First-principles data

Crystal & Symmetry & System & Theory & Remark & Result \\
\hline
polar orthorhombic Hf0.5Zr0.5O2 (space group Pca2₁) & - & (011) thin film, in-plane biaxial strain -1%, one Hf16Zr16O64 quasirandom supercell, homogeneous ferroelectric switching with the path passing through the tetragonal polymorph & DFT (LDA) & not checked against measurements & energy barrier to polarisation reversal, ΔEb 56.1 meV per formula unit; Ps along c (ΔP/2) 58.5 μC cm⁻² \\
OH/H-terminated AlN(10-10) (one OH on each top-layer Al, one H on each top-layer N) & - & surface O atom (bonded to H and Al, and to In of the adsorbate; accepting an H bond from N, donating an H bond to O; level with the adsorbate-free surface's top heavy atom) beside intact adsorbed InMe3, 1.08 nm⁻² coverage & PBEsol ΔSCF on r2SCAN+rVV10 geometries & its lab check passed, but had no case like this; the surface is metastable, as it has a lower form & BE(O 1s) relative to E_vac of the surface prior to adsorption (single-line experimental calibration) 536.38 eV \\
β-Si3N4 & - & Ir interstitial defect, charge -2, spin 1/2, about C3h symmetry, nucleus: Si with 4 N at 1.71 to 1.74 Å, 3.98 Å from the atom with the most spin, mean of 6 alike & PBEsol on HSE06 geometries & this charge is never the stable one; the isotropic part lacks core polarization & A_iso(²⁹Si) 0.94 MHz; axial spin-dipolar term b of the ²⁹Si A-tensor (A∥ = a_iso + 2b) -0.36 MHz \\
zinc blende AlP & - & Al-site Rh & DFT (r2SCAN) & - & Bader charge on Rh for defect charge state q = +2 0.05 e \\
zinc-blende ZnSe & F-43m & Se on Zn's site, net spin 0 μB at charge 0 and 1 μB at charge -1 & HISS & - & ΔQ (0/-1) 7.87 amu^½ Å; maximum atomic displacement between charge states 0 and -1 0.68 Å \\
(001)-oriented polar orthorhombic Hf0.5Zr0.5O2 (space group Pca2_1) between short-circuited oxygen-terminated IrO2(100) electrodes & - & 8 cation planes thick, ordered alloy, rutile IrO2 strained to fit the film, abrupt single-domain model, polarization counted from cubic fluorite, with 1/2 N added for each outermost cation at its top interface, polarized toward the top interface, at the interface that the polarization points away from & r2SCAN+rVV10 & not checked against measurements; the film reconstructed here & areal density of Hf(film)–Ir(electrode) contacts 6.3 per nm²; minimum Hf(film)–Ir(electrode) interatomic distance d_min 3.07 Å; interatomic distance averaged over Hf(film)···Ir(electrode) contacts 3.26 Å \\
silicon-rich amorphous SiN:H network in which H makes up 13% of the atoms (Si52N56H16 cell) & - & reaction Si-H + NH3 → Si-NH2 + H2 of one molecule with one Si-H bond, at one 1.48 Å bond picked as typical, with the attacked Si bonded to H at 1.48, N at 1.75, N at 1.76 and Si at 2.25 Å, and the leaving H to 1 Si, in the product & r2SCAN+rVV10 & the glass is a bond-switching model & q_Bader(attacked Si) 2.29 e; partial charge (Bader) on the molecule's N -1.62 e \\
dried a-SiO2 slab with a free OH coverage of 1.4 nm⁻² and strained Si exposed at the surface & - & N atom (bonded to 2 C and Zr, and to Si of the surface; one of 2 alike) of intact adsorbed ZrCp(NMe2)3, 0.69 nm⁻² coverage & r2SCAN+rVV10 & one small patch, and a learned potential made the glass; the surface is metastable, as it has a lower form; partly dissociated, with a bond stretched by over 18%; at best metastable, as a reacted form is lower & bonded N–C distance 1.49 Å; bonded N–Zr distance 2.52 Å; interatomic distance of the N-Si bond (adsorbate to substrate) 1.87 Å; height z (z = 0 at the top heavy atom of the adsorbate-free surface) 0.7 Å \\
Si₂Ge-back-bonded Ge dangling bond near the interface of SiO2 with strain-free Si0.75Ge0.25(001) & - & 0.9 Å into the Si0.75Ge0.25 from interface 1, total charge 0, reaction: Ge• + HCl → Ge-Cl + H & HISS & one path at one site in one model; the released atom ends up bonded, not free; an end point may not be fully relaxed; the path dips below its end; the products have a lower arrangement; not checked against measurements & final-state energy on the reaction path, measured from the unreacted neutral dangling bond and isolated HCl 0.76 eV \\
amorphous In-Ga-Zn oxide (In:Ga:Zn = 1:1:4) & - & Ga atom (bonded to 4 O; 3.30 Å from the defect) at an O vacancy with one H 3.4 Å away (charge -1; as H on metal; the missing O was bonded to 1 Ga and 2 Zn; the metals nearest to the vacant site are Zn at 1.6 Å, Zn at 1.7 Å, Zn at 2.1 Å, Zn at 2.2 Å and Zn at 3.3 Å) & LAK on r2SCAN geometries & such values missed their lab check; a learned potential made the glass; it may ionize in a larger cell; metals trap two of the electrons, and in HSE06 such forms are almost never as stable as charge +1; includes a lasting rearrangement of the glass & nuclear quadrupole coupling constant C_Q of ⁷¹Ga -7.5 MHz \\
wurtzite GaN with Zn on 37.5% of the cation sites and W on 12.5% of the cation sites & - & stress-free, one quasi-random Ga24Zn18W6N48 cell, lowest unconstrained path found for polarization reversal in 48 formula units & DFT (LDA) & not checked against measurements; a structure has almost no gap, so the k-mesh may be too coarse & energy barrier to polarisation reversal, ΔEb 76.9 meV per formula unit \\
Mn_Ni substitutional defect at the NiAl(110)/Ru(0001) coincidence-lattice interface & - & 1 solute per 0.93 nm², 8:15 surface unit cell match, twist angle 30°, Ru strain -0.2% and -2.2% & DFT (r2SCAN) & not checked against measurements; an idealized interface, with no sites tried inside the Ru; the conductor would break within itself first & ΔEFS of a substitutional solute, bulk NiAl site to NiAl fracture surface (negative if bound) -0.62 eV \\
adsorbate-free Cu(111) & - & Si atom (bonded to 3 N and C) of intact adsorbed SiMe(NMe2)3, 1.14 nm⁻² coverage & r2SCAN ΔSCF on r2SCAN+rVV10 geometries & not checked against measurements; the hole is probably overscreened in this small cell & core-level Si 2p3/2 binding-energy shift (relative to Si bonded to 3 N and C in gaseous SiMe(NMe2)3, after adding the adsorbate-free surface's work function) 0.89 eV; final-state (screening) part of the Si 2p3/2 shift (relative to Si bonded to 3 N and C in gaseous SiMe(NMe2)3, after adding the adsorbate-free surface's work function) -1.66 eV \\
wurtzite ZnO & P63mc, no. 186 & O vacancy adjacent to Zn-site Ga, μ_tot(q = +3) = 0 μB, μ_tot(q = +2) = 1 μB, q = +3 in a metastable atomic configuration & hybrid DFT (HSE06) & one charge is never the lowest (negative U); the pair isn't bound at some charges & ΔQ (+3/+2) 5.89 amu^½ Å; maximum atomic displacement between charge states +3 and +2 0.54 Å \\
diffusive transport of copper along the Rh(111)/TiN(111) coincidence interface (TiN terminated by Ti) & - & near-coincidence 16:13 cell, rotated through 13.9°, TiN layer under -0.4% and -0.4% in-plane strain & DFT (PBEsol) & the same calculation in r2SCAN missed its lab check; an idealized interface; metastable, as the host can rebuild around the defect & Q = E_f + Em along [-101] (E_f = 0 if no defect must form) 3.58 eV; Q = E_f + Em along [1-21] (E_f = 0 if no defect must form) 3.58 eV; activation energy in the easiest direction minus the bulk value -0.21 eV; activation energy in the easiest direction minus the bulk value, plus the segregation energy -0.39 eV \\
stibnite Sb2S3 & - & As interstitial defect & DD-RSH-CAM & a lower state may be missing; a charge may not be stable; this method missed its lab check & maximum stable charge state, q_max 5 e \\
H loss from SiH3CH3* to give SiH2CH3* and H* on the Si-terminated (10-12) facet of NbSi2 already carrying 9.1 Cl adatoms per nm² & - & 1.53 nm² surface supercell & harmonic transition-state theory on RPBE//rev-vdW-DF2 & the layer has a lower arrangement that the search missed; the surface itself rearranges; the layer rearranges into a higher form than its reference, and a lower one may exist; the search may have missed a lower arrangement of the layer; may include a further rebuilding of the surface; the barrier may be far too high, as the top wasn't joined to the reactant; getting through the layer probably has a higher barrier; no saddle, as the path falls straight to the products & log10 of the reactive sticking coefficient at 300 °C, neglecting site blocking by the layer -13.6 \\
clean (001)-oriented monoclinic HfO2 surface & - & Cl atom (bonded to Si, and to 2 Hf of the surface; one of 2 alike) of intact adsorbed SiCl4, 0.95 nm⁻² coverage & HSE06 ΔSCF on r2SCAN+rVV10 geometries & not checked against measurements; the surface is metastable, as it has a lower form; at best metastable, as a reacted form is lower & Cl 2p3/2 binding energy shift relative to Cl bonded to Si in gas-phase SiCl4 -2.05 eV \\
gas-phase abstraction Rh(EtCp)(CO)2 + H → Rh(cyclo[C(CHCH3)CHCHCHCH])(CO)2 + H2 & - & - & PW6B95-D3(BJ)//ωB97X-D3(BJ) & the same calculation in ωB97M-V missed its lab check on transition metals' reaction enthalpies & enthalpy change from reactants to products at 298 K -74.2 kJ mol⁻¹ \\
adsorbate-free Ir(111) & - & C atom (in C2H5Ga; bonded to 3 H and C) of reacted GaEt3 (split into C2H5Ga (on Ir) and 2 × C2H5 (on Ir)), 0.98 nm⁻² coverage & RPBE ΔSCF on r2SCAN+rVV10 geometries & not checked against measurements; other products may be lower; a charge-transfer final state, so the main line may lie higher & C 1s core-level shift vs. C bonded to 3 H and C in gaseous TEGa (adsorbate-free surface work function added) -0.37 eV \\
a-InGaO (In:Ga = 1:1) & - & Ga atom (bonded to 6 O at 1.90 to 2.17 Å), pristine, quenched model 5 & DFT (r2SCAN) & such values missed their lab check; a learned potential made the glass & nuclear quadrupole coupling constant C_Q of ⁷¹Ga 11.0 MHz; ηQ 0.78 \\
Nb2N & P-31m, no. 162 & Cr diffusing interstitially & DFT (r2SCAN) & - & chromium Bader net charge in the minimum-energy state -0.69 e; magnetic moment of Cr in the lowest-energy state 0 μB; relaxation volume in the lowest-energy state 15.3 Å³; shortest Cr–N interatomic distance in the most stable configuration 2.15 Å; shortest Cr–Nb interatomic distance in the most stable configuration 2.35 Å \\
restructured surface of fluorine-containing amorphous Al2O3 following uptake of 7.2 HF per nm² & - & removal of one surface atom as H2O(g), surface unit cell of 1.11 nm² & rev-vdW-DF2//r2SCAN+rVV10 & not checked against measurements; a rebuilt layer, which a real surface needn't reach; an upper bound; one patch of a glass that a learned potential made & energy of removal at the most favourable site found, using surface ligands where any are needed 1.26 eV \\
BN & - & primary B recoil, hexagonal BN structure, bonded to 3 N, 192-atom cell at 0 K, at r2SCAN+rVV10's lattice, kicked about 3° off [11-20], 33° from pointing at a bonded neighbour, on a line that passes 0.1 Å from the B atom 2.5 Å ahead, one trajectory after a recoil of 81 eV & r2SCAN molecular dynamics & - & PKA displacement at t = 257.54 fs 0.56 Å \\
SiHI2 adsorbed on the Si-terminated (111) face of CoSi2 after preadsorption of 3.6 CO species per nm² & - & 1.12 nm² surface supercell & optB88-vdW//rev-vdW-DF2 & the same calculation in rev-vdW-DF2 missed its lab check on clean surfaces & formation energy E_f with respect to gaseous HI, SiH4 and H2 -2.40 eV \\
elementary step SiHCl3* → SiCl3* + H* on the Si-precovered (7.6 per nm²) Si-terminated IrSi(011) surface, axes b < a < c & - & 1.57 nm² surface supercell & harmonic transition-state theory on rev-vdW-DF2 & this method missed its lab check on clean surfaces' barriers; may be too fast, as any rise to the separated fragments isn't counted & log₁₀ of the forward rate constant kf (s⁻¹) at 200 °C 10.3; log₁₀ of the forward rate constant kf (s⁻¹) at 300 °C 10.6; log₁₀ of the forward rate constant kf (s⁻¹) at 400 °C 10.8; log10 of the reaction probability per gas-surface collision at 300 °C -1.7 \\
AuAl2 & Fm-3m, no. 225 & Al vacancy adjacent to a N interstitial defect & DFT (r2SCAN) & not checked against measurements; a lower pair with a displaced host atom isn't counted; only metastable, as the same atoms are lower as a pair & E_f − E_f,min for N sites, Au-rich limit bounded by zero native defect formation energy 0.49 eV; E_f − E_f,min for N sites, Al-rich limit bounded by zero native defect formation energy 2.53 eV; defect formation energy relative to the lowest-energy N site, with chemical potentials halfway between their extremes 1.15 eV \\
polar orthorhombic (Pca21) ZrO2 with Sc on 3.12% of the cation sites and V on 3.12% of the cation sites & - & σ = 0, Zr30ScVO64 SQS (one configuration), homogeneous P reversal through Pbcm, O anions traversing the metal planes & DFT (PBEsol) & not checked against measurements & energy barrier to polarisation reversal, ΔEb 128.7 meV per formula unit; energy difference between the reversed and initial states at fixed dopant positions -0.8 meV per formula unit; Ps along c (ΔP/2) 70.6 μC cm⁻² \\
second transition structure along the aqueous pathway for H3PO4-facilitated Ge–Si scission by water in SiGe modeled as a GeH(OH)2-SiH3 cluster & - & 3 further explicit waters, etchant at 1 mol/L, direct path with no adduct; at this point: 2 H transfers & B3LYP-D4/C-PCM & - & d(Ge–Si) for the bond to the leaving group 5.005 Å; magnitude of the unstable-mode frequency 1078 1/cm \\
heavily doped AlAs (F-43m) with 3.12% substitution of Al by Mg ([Mg] = 6.8×10²⁰ cm⁻³) & - & periodic neutral impurities, r2SCAN lattice of the undoped host, spin-orbit coupling neglected & DFT (r2SCAN) & the same calculation in HSE06 missed its lab check & rigid-band m*_opt of the dopant-free host at matched hole concentration 0.552 m0; unscreened plasmon energy of the undoped host at matched hole density in the rigid-band approximation (RBA) 1.31 eV \\
transition state of the gas-phase abstraction Ru(PhEt)(chd) + F → Ru(cyclo[C(CHCH3)CHCHCHCHCH])(chd) + HF & - & doublet path; PhEt: ethylbenzene, chd: 1,3-cyclohexadiene & ωB97X-D3(BJ) & - & abs(ν_imag) 1245 1/cm; r_Ru–F (extra reactant–reactant bond) 2.68 Å; Mayer bond order for the additional inter-reactant Ru-F bond 0.19; sum of Hirshfeld atomic charges Σq over the fragment from reactant 1 0.31 e; summed atomic spin populations Σρ_spin of the reactant 1 fragment 0.92 \\
amorphous In-Ga-Zn oxide (In:Ga:Zn = 1:4:1) & - & Ga atom (bonded to 6 O; to 5 O without the defect; 2.50 Å from the defect) at interstitial H (charge -1; as a hydroxyl; nearest metals In at 2.4 Å, Ga at 2.5 Å, Ga at 2.7 Å, In at 2.8 Å and In at 2.8 Å) & HSE06 on r2SCAN geometries & such values missed their lab check; a learned potential made the glass; metals trap two of the electrons, and in HSE06 such forms are almost never as stable as charge +1; includes a lasting rearrangement of the glass & nuclear quadrupole coupling constant C_Q of ⁷¹Ga 12.4 MHz \\